We ran PET-OMat-S (machine-learned potential) on VZn3 (space group P63/mmc) and found that its incompressibility is 115 GPa.
We ran DFT (r2SCAN) on Cu4Zn2Si2Se5S3 (space group P1) and found that its volume is 19.9 Å3/atom.
When Cu2HgSe4Si (space group I-42m) is calculated with PBEsol+U, the direction-averaged hole mass mh (harmonic mean) is 0.215 mₑ.
When AsNY2 (space group P4/mmm) (at 5 GPa) is calculated with DFT (PBEsol), the wavenumber of the lowest-lying optical phonon at the Brillouin zone centre (negative if imaginary) is -155.5 1/cm.
When Ti3GeO8 (space group C2/m) is calculated with hybrid DFT (HSE06), the theoretical min. direct gap is 3.015 eV.
When MnSnO3 (manganese metastannate) (space group R-3) (using the MgSnO3 cell parameters) is calculated with DFT (PBEsol), the density of electronic states g(E) within roughly 0.2 eV on either side of the Fermi level is 0.331 states/eV per atom, the electron spin polarization in an energy window around EF is 99.72 % and the maximum atom-resolved spin moment is 4.161 μB.
We ran DFT (r2SCAN) on At3Ca5P3Sr (space group Cm) and found that its ΔEf is -1.65 eV/atom.
We ran DFT (LDA) on F4N2Nb (space group P-1) and found that its density of electronic states g(E) within roughly 0.2 eV on either side of the Fermi level is 0.586 states/eV per atom.